Computed values

According to PBEsol, trigonal Pb₃C₂Ge (P3m1) (at 2 GPa) has a relative volume change of -2.997 %.

At the PBEsol level, rhombohedral bismuth ferrite (R3m) (at 12 GPa) shows a relative volume change of -8.295 %.